Computed values

## Zn₃V in Pm3̄m, (111) surface plane
PBE results
surface energy: 1.70 J/m²

## RhCaSi in P2₁3, (111) surface plane
r2SCAN results
surface energy: 1.19 J/m²

## AcSi₂P₂N₇ in Pmn2₁, (110) surface plane
r2SCAN results
surface energy: 1.77 J/m²

## CuLa in Pm3̄m, (210) surface plane
PBE results
remark: perhaps lowered by a distortion
surface energy: 0.88 J/m²

## Hf₄CP in R3m, (011̄8) surface plane
r2SCAN results
surface energy: 1.83 J/m²

## PbTlI₃ in Cmcm, (010) surface plane
r2SCAN+rVV10 results
surface energy: 0.23 J/m²

## LuLaO₃ in R3c, (112̄6) surface plane
r2SCAN results
surface energy: 1.39 J/m²

## Ce2N2Te in I4/mmm, (001) surface
r2SCAN+rVV10 results
surface energy: 0.84 J/m²

## Ga₇Pt₃ in Im3̄m, (110) surface plane, another cut
r2SCAN+rVV10 results
surface energy: 1.37 J/m²

## HfPoSe in Pnma, (001) surface plane
r2SCAN results
surface energy: 0.04 J/m²

## PdBa₃O in R3̄c, (011̄5) surface plane
r2SCAN+rVV10 results
surface energy: 0.50 J/m²

## Sr2Pd2Al in Immm, (011) surface
PBE results
surface energy: 0.63 J/m²

## Be₁₂W in I4/mmm, (301) surface plane
r2SCAN results
surface energy: 2.63 J/m²

## IrOsPa₆Ba₂ in Fm3̄m, (111) surface plane
r2SCAN results
surface energy: 0.53 J/m²

## KLu4Au5 in P4/mmm, (001) surface
r2SCAN+rVV10 results
surface energy: 0.50 J/m²

## Cd₃AgTe₄ in P4̄3m, (210) surface plane
PBE results
surface energy: 0.21 J/m²

## Ta₃CsSe₆ in P3̄1m, (112̄0) surface plane
PBE results
remark: perhaps lowered by a distortion
surface energy: 0.21 J/m²

## CeRh in Cmcm, (010) surface
PBE results
surface energy: 0.84 J/m²

## CuAcSi in I4₁md, (112) surface plane
r2SCAN results
surface energy: 0.96 J/m²

## CuLa₃SiS₇ in P6₃, (101̄0) surface plane
r2SCAN results
surface energy: 0.66 J/m²

## Hf₂N₂S in P3̄m1, (011̄1) surface plane
r2SCAN+rVV10 results
surface energy: 1.39 J/m²

## InLaSi in Imma, (001) surface plane
r2SCAN results
surface energy: 0.92 J/m²

## Heusler SnNi₂Lu in Fm3̄m, (331) surface plane, no spin
r2SCAN results
surface energy: 1.44 J/m²

## LaH₃ in Fm3̄m, (111) surface plane, another cut
r2SCAN+rVV10 results
surface energy: 1.21 J/m²